CdScTlF6 (space group No. 149) by HSE06 (remark: doubtful: two programs disagree under PBEsol) => c lattice constant 5.879 Å
AlGaIn4P6 (space group No. 156) by PBEsol (remark: doubtful) => ε(0) 12.9
In4GaP4As (space group I-4m2), at 0.5 GPa by HSE06 => calculated E_gap 1.28 eV
VY2AsO8 (space group No. 119) by PET-OMat-S (machine-learned potential) => lattice thermal conductivity (κxx + κyy + κzz)/3 at 300 K 7.451 W/(m·K), in-plane (⊥ c) lattice thermal conductivity at 300 K 6.179 W/(m·K), κL,c(300 K) 9.995 W/(m·K), average κL at 300 K (isotopically pure) 7.462 W/(m·K)
CaCu2SiS4 (space group I-42m) by r2SCAN => a-axis lattice constant 5.876 Å, c lattice constant 9.073 Å, density ρ 3.429 g/cc, ⟨dNN⟩ 2.257 Å, d_min(Si–first shell) 2.127 Å, largest Si–ligand distance in the first coordination shell 2.127 Å
Sr2SeI2 (space group No. 164) by r²SCAN+D4 => mean atomic volume 39.4 Å^3/atom
Cu5Al (space group Cmmm) by MACE-MPA-0 (machine-learned potential) => mean atomic volume 12.3 Å^3/atom
WMnFeAl (space group F-43m), +1% biaxial strain in the (001) plane by SevenNet-0 (machine-learned potential) => mean atomic volume 12.8 Å^3/atom
Pt2SSe (space group P-4m2), -3% uniaxial strain along [110] by HSE06 => lowest q = 0 optical phonon frequency ν_opt (minus sign if imaginary) 102.4 1/cm
Re3Si4 (space group No. 139) by PET-MAD-S 1.6 (machine-learned potential) => lowest q = 0 optical phonon frequency ν_opt (minus sign if imaginary) 78.30 1/cm
W6ZnSi (space group Pm-3) by PBEsol => ΔEf 0.01 eV/atom
CaCu3Si (space group I4mm) by PBEsol => bulk modulus B 94 GPa
Al2B4N5P (space group No. 146) by B3PW91 => calculated lowest direct bandgap 5.212 eV
Al3CuIrRu (space group No. 10) by HSE06 (remark: doubtful: it includes the strain energy of another functional's geometry) => ΔEf -0.54 eV/atom
NbTiSe4 (space group No. 10) by vdW-DF3-opt2 => mean atomic volume 21.5 Å^3/atom
Sn2CdPb3Te6 (space group No. 38) by PET-OMAD-S (machine-learned potential) => mean atomic volume 31.6 Å^3/atom